Simulation summary

compound, space group, method, result
CuHgZnGaSeS3, P1, r2SCAN, density 5.61 g/cm³; energy above competing phases 45 meV/atom; cohesive energy 3.13 eV/atom
Ca7SrSb8S16F8, P1, r2SCAN+rVV10, density 3.93 g/cm³; energy above competing phases 2 meV/atom; cohesive energy 4.36 eV/atom
Cu4Mn13Al11Te32, P3m1, r2SCAN+rVV10, density 5.04 g/cm³; energy above competing phases 59 meV/atom; cohesive energy 3.50 eV/atom; states at Fermi level 0.11 per eV per atom
ScSbO3, R-3, optB86b-vdW, density 4.42 g/cm³; energy above competing phases 50 meV/atom